Calculated properties

Q: What does rev-vdW-DF2 give for Rh(CO)3 adsorbed on Rh(111) precovered with 4.0 CO per nm² (1.01 nm² cell)?
A: The shortest adsorbate-surface Rh-Rh bond length is 2.56 Å, the shortest C–Rh bond length between adsorbate and surface is 1.95 Å, the length of the longest Rh-C bond within the adsorbed species is 2.02 Å, the length of the longest C-O bond within the adsorbed species is 1.23 Å and the rhodium–oxygen bond length in the adsorbate is 2.21 Å.